Calculated properties

- amorphous SiO2 with 4.1 OH per nm², reaction [C4H12NSi]* + Ru(dmbd)(CO)3 → [C4H12NSi]Ru(dmbd)(CO)2* + CO (Ru(dmbd)(CO)3 = tricarbonyl(2,3-dimethylbutadiene)ruthenium) at a full inhibitor layer of bis(dimethylamino)dimethylsilane (bound by SiMe2(NMe2)2 + H* → SiC4H12N* + C2H7N; 2.1 per nm²), 1.45 nm² cell, gas at 10 Pa: transition-state theory on HSE06-D3(BJ)//r2SCAN+rVV10 (remark: not checked against measurements; an unconfirmed saddle; one patch of a glass that a learned potential made; the slab has a lower form; with estimated vibrations) Arrhenius activation energy E$_a$ with the adsorbed state as initial state, T = 250 °C 2.02 eV, decadic logarithm of the rate coefficient in s⁻¹ for reaction out of the adsorbed state at 250 °C -8.4, common logarithm of the rate coefficient for the reverse process (per second) at 250 °C 6.1, log10 of the reactive uptake coefficient at 250 °C -20.5
- a-Si$_3$N$_4$ surface bearing 4.3 NH$_2$ groups and 4.3 NH groups per nm², reaction N-H* + SiH(NMe2)3 → N-SiH(NMe2)2* + HNMe2 (SiH(NMe2)3 = tris(dimethylamino)silane), at a gas pressure of 10 Pa, in a 1.16 nm² simulation cell: transition-state theory on HSE06-D3(BJ)//r2SCAN+rVV10 (remark: r2SCAN+rVV10 missed its lab check on sticking probabilities; its edge-sharing tetrahedra may be unusually reactive; one patch of a glass that a learned potential made; the adsorbed and transition states count from slightly different forms of the surface; the slab has a lower form) Arrhenius activation energy E$_a$ with the adsorbed state as initial state, T = 250 °C 1.23 eV, decadic logarithm of the rate coefficient in s⁻¹ for reaction out of the adsorbed state at 250 °C -0.4
- amorphous Al2O3 with 7.2 OH per nm², carrying the product of MoF6 → MoF5* + F* (with one of the surface's O pulled off it and onto the Mo in the product's settled form, so that the unit has no bond to the surface), reaction MoOF5* + H2 → MoHOF4* + HF, at a gas pressure of 10 Pa, in a 1.11 nm² simulation cell: transition-state theory on rev-vdW-DF2//r2SCAN+rVV10 (remark: not checked against measurements; one patch of a glass that a learned potential made; the precursor's own reaction is doubtful; the slab has a lower form) Arrhenius activation energy E$_a$ with the adsorbed state as initial state, T = 250 °C 1.62 eV, decadic logarithm of the rate coefficient in s⁻¹ for reaction out of the adsorbed state at 250 °C -4.7, common logarithm of the rate coefficient for the reverse process (per second) at 250 °C 4.5, Arrhenius desorption energy E$_{des}$ of the gaseous product, T = 250 °C 0.49 eV, log10 of the desorption rate constant of the gaseous product in s⁻¹ at 250 °C 11.0, log10 of the reactive uptake coefficient at 250 °C -18.3